DFT results

compound; symmetry; functional; remark; enthalpy of mixing ΔH_mix from the Cmmm end members BaSrHfS4 and PbSrHfS4 [meV atom⁻¹]
BaPbSr2Hf2S8; Amm2; vdW-DF3-opt2; doubtful: it includes the strain energy of another functional's geometry; -2.437